oxygen vacancy with 2 incorporated fluorine atoms near the interface of monoclinic HfO<sub>2</sub>(001) on amorphous SiO<sub>2</sub>, z = 0.2 Å into m-HfO<sub>2</sub>, with z = 0 at interface 1
functional: DFT-r2SCAN
remark: one site in one model; the defect moves or rebonds away from this site; includes a wider rearrangement of the stack; not checked against measurements
binding energy (positive if bound) relative to 2 separate atoms of interstitial F 4.7 Å into the amorphous SiO2 (Fermi level at the VBM of monoclinic HfO2): 2.52 eV
binding energy (positive if bound) relative to 2 separate atoms of interstitial F 4.7 Å into the amorphous SiO2 (Fermi level at mid-gap of monoclinic HfO2): 3.96 eV